DFT results

Within MACE-MPA-0 (machine-learned potential), SnHgSeTe in I-4m2, no. 119 is found to have an E_form of -0.21 eV atom⁻¹.